Computed values

We ran DFT-LDA on Mo2C [Pbcn] and found that its electronic DOS in a window of about ±0.4 eV centered on the Fermi energy is 0.575 states/eV per atom.